DFT results

orthorhombic BaSBr (Immm) by PBEsol (remark: without LO-TO splitting) => highest phonon wavenumber at q = 0 (without LO–TO splitting) 486 cm^-1
rhombohedral NiPbCl$_{6}$ (R$\bar{3}$) by PBEsol (remark: without LO-TO splitting) => highest phonon wavenumber at q = 0 (without LO–TO splitting) 333 cm^-1
monoclinic Y$_{2}$CoIr$_{2}$Ni (C2/m) by MACE-MPA-0 (machine-learned potential) (remark: without LO-TO splitting) => highest phonon wavenumber at q = 0 (without LO–TO splitting) 231 cm^-1
tetragonal Au$_{4}$Ge (I$\bar{4}$2m) by PET-OMat-S (machine-learned potential) (remark: without LO-TO splitting) => highest phonon wavenumber at q = 0 (without LO–TO splitting) 198 cm^-1
BaMn2NP (Cmcm) by MACE-MPA-0 (machine-learned potential) (remark: not the ground state; without LO-TO splitting) => highest phonon wavenumber at q = 0 (without LO–TO splitting) 392 cm^-1
rhombohedral CoPdSi$_{4}$ (R$\bar{3}$m) by PET-OMat-S (machine-learned potential) (remark: without LO-TO splitting) => highest phonon wavenumber at q = 0 (without LO–TO splitting) 360 cm^-1
Sc3Cu2Si4 (C2/m) by SevenNet-l3i5 (machine-learned potential) (remark: without LO-TO splitting) => highest phonon wavenumber at q = 0 (without LO–TO splitting) 395 cm^-1
tetragonal Ca$_{2}$Ir$_{4}$ZnSn$_{3}$ (P$\bar{4}$m2) by PBEsol (remark: without LO-TO splitting) => highest phonon wavenumber at q = 0 (without LO–TO splitting) 238 cm^-1
V3MoN2 (P3m1) by PBEsol (remark: without LO-TO splitting) => highest phonon wavenumber at q = 0 (without LO–TO splitting) 613 cm^-1
tetragonal Sr$_{2}$CuO$_{2}$ClBr (I4mm) by MACE-MPA-0 (machine-learned potential) (remark: without LO-TO splitting) => highest phonon wavenumber at q = 0 (without LO–TO splitting) 479 cm^-1
tetragonal CaPtN (P4$_{2}$/mmc) by SevenNet-l3i5 (machine-learned potential) (remark: without LO-TO splitting) => highest phonon wavenumber at q = 0 (without LO–TO splitting) 831 cm^-1
orthorhombic NiAg$_{4}$ (Immm) by SevenNet-l3i5 (machine-learned potential) (remark: without LO-TO splitting) => highest phonon wavenumber at q = 0 (without LO–TO splitting) 188 cm^-1